DFT results

TiV3Mo4 [P4/mmm, No. 123] | r²SCAN | imaginary part of the interband dielectric function at 0.5 eV 62 | imaginary part of the interband dielectric function at 0.75 eV 41 | imaginary part of the interband dielectric function at 1 eV 26 | imaginary part of the interband dielectric function at 1.25 eV 25 | imaginary part of the interband dielectric function at 1.5 eV 27 | imaginary part of the interband dielectric function at 2 eV 28
Ru4Ir3 [P6_3/m, No. 176] | r²SCAN | optical absorption per unit volume of a small spherical particle in water between 400 and 700 nm 6.0 μm²/μm³ | optical absorption per unit volume of a small spherical particle in water between 700 and 1350 nm 3.0 μm²/μm³
Rb2NaCu2Br6 [C2/m, No. 12] | HSE06 | theoretical band gap in one spin channel 4.32 eV
Mg5Rh4Ag [P4/mmm, No. 123] | r²SCAN | n(Rh 4d) per atom summed over filled states 8.9 | Rh 4d-band center vs. E_F (occupied states) -1.81 eV | n(Ag 4d) per atom summed over filled states 9.9 | Ag 4d-band center vs. E_F (occupied states) -5.44 eV